First-principles data

MgNi2Ge (Pnma), (211) surface, no spin by DFT-r2SCAN => work function 4.4 eV
Mg5Ag9(107) (P4/mmm) by DFT-r2SCAN => work function 4.1 eV
L10 PtCd(100) by DFT-r2SCAN => work function 4.2 eV
Zr2BS(0001) (P63/mmc) by DFT-r2SCAN => work function 4.8 eV